Calculated properties

orthorhombic Sc3Cu [Cmcm, No. 63] by r²SCAN -> average volume of scandium atoms by Bader partitioning 17.0 Å3, average volume of copper atoms by Bader partitioning 30.9 Å3
tetragonal CaRh4As3 [P4/mmm, No. 123] by r²SCAN -> average volume of calcium atoms by Bader partitioning 13.2 Å3, average volume of rhodium atoms by Bader partitioning 17.5 Å3, average volume of arsenic atoms by Bader partitioning 17.3 Å3
orthorhombic UMoO4 [Cmmm, No. 65] by r2SCAN+U -> average volume of uranium atoms by Bader partitioning 15.5 Å3, average volume of molybdenum atoms by Bader partitioning 13.0 Å3, average volume of oxygen atoms by Bader partitioning 13.2 Å3
V3MoRu2 [Cmmm] by r²SCAN -> average volume of vanadium atoms by Bader partitioning 9.7 Å3, average volume of molybdenum atoms by Bader partitioning 16.5 Å3, average volume of ruthenium atoms by Bader partitioning 18.1 Å3